Calculated properties

GeN₄Si₂ (space group P2₁/m, No. 11) | WC | calculated band gap: 3.67 eV
CoAg2Al3 (space group P3m1) | DFT-PBE | lattice constant a: 2.887 Å | lattice constant c: 12.83 Å
wurtzite InSb(112̄0) slab, slab thickness = 11.4 Å | DFT-PBE (remark: doubtful: it includes the strain energy of another functional's geometry) | surface energy: 0.29 J/m²
ordered Cd₀.₅Hg₀.₅S(100) slab (space group Pmn2₁, No. 31), slab thickness = 8.3 Å | DFT-PBEsol | surface energy: 0.30 J/m²
Mn2SbPSe6, sheet | PET-OMat-S (machine-learned potential) (remark: doubtful: the cell and its end members may not have kept one structure) | energy of mixing from MnPSe3 and MnSbSe3 as such sheets: -8.167 meV/atom
CoGeNiSi (space group Pmc2₁, No. 26) | DFT-PBEsol | volume: 12.3 Å³ per atom
Sn2Si5Ge (space group P3m1), In substituting for Ge, 1 in 4 | DFT-PBE | lattice constant a: 4.102 Å | lattice constant c: 13.60 Å | mean distance from the doped site to its 4 nearest neighbours: 2.567 Å | change in volume per atom: 1.273 %
NbS₄Sn (space group P2/m, No. 10), 2D sheet, N = 4 layers | DFT-PBE | calculated band gap: 0.00 eV
HfFeSe (space group F-43m), (110) surface, 8.1 Å film | DFT-PBEsol (remark: doubtful) | surface energy: 1.62 J/m²
rock-salt ClLi (space group Fm3̄m, No. 225) | DFT-PBE | formation energy: -1.85 eV per atom [measured: formation enthalpy = -405 kJ/mol (298 K)]
As₃In₄N (space group R3m, No. 160) | DFT-PBEsol | density of states within about 0.2 eV of the Fermi level: 0.096 states/eV per atom
AsBa₂Bi₃Pd₄ (space group I4mm, No. 107) | SevenNet-0 (machine-learned potential) (remark: doubtful: it relaxed to a cell whose proportions differ from the given one's by over 8%) | highest zone-centre vibration of the computed cell: 180.8 cm⁻¹ | energy of mixing from BaPd2As2 and BaPd2Bi2 in the P4/mmm structure: 8.454 meV/atom
CuCd2ScS4 (space group I-42m) | DFT-PBEsol | volume: 22.4 Å³ per atom
InGa2Al2Sb5 (space group Imm2) | PET-OMAD-S+D3(BJ) (machine-learned potential) | lowest optical phonon at the zone centre (negative if imaginary): 36.89 cm⁻¹
O₆SeTe (space group C2, No. 5), 2D sheet, number of layers: 1 | r²SCAN+D3(BJ) | cleavage energy: 0.26 J/m²
Al₃As₂GaPSb (space group Pm, No. 6) | DFT-PBEsol | volume: 23.7 Å³ per atom
Cd₂S₂SeZn(100) slab (space group Imm2, No. 44), slab thickness = 4.1 Å | DFT-HSE06 | electron affinity: 3.28 eV
Hg₂S₄SeZn₃ (space group Cm, No. 8), neutral selenium antisite on the sulfur site (next to 1 Hg and 3 Zn), 30-atom cell, μi = μi(pure element) | PET-MAD-S 1.6 (machine-learned potential) | formation energy: 0.10 eV
Pd, film with its surfaces parallel to the (311) planes, ~10 Å thick | DFT-PBEsol | lattice constant a: 2.739 Å | lattice constant b: 9.084 Å | mean distance to the nearest neighbour: 2.687 Å | height between the outermost atoms: 9.181 Å
hexagonal Cl₃La, neutral lanthanum vacancy, 24-atom simulation cell, La-rich chemical potentials | MACE-MPA-0 (machine-learned potential) | formation energy: 11.90 eV
CdIn(110) slab (space group P4/nmm, No. 129), slab thickness = 6.7 Å | DFT-PBEsol | mean distance to the nearest neighbour: 3.122 Å | distance between the film's outermost nuclei: 4.993 Å | shortest distance between two atoms: 3.035 Å
ordered Mg₀.₇₅Cd₀.₂₅S (space group R3m, No. 160), indium-on-cadmium substitution, biaxial ε∥ = -1.5% on (111), doping level 1/4 | WC (remark: doubtful) | net spin moment of the cell: 0.926 μB
HfSe₂SnTe₂ (space group Pm, No. 6) | r²SCAN+D3(BJ) | density of states within about 0.4 eV of the Fermi level: 0.256 states/eV per atom
Ga2Al2AsSb3 (space group Pm) | PW91 | calculated band gap: 0.45 eV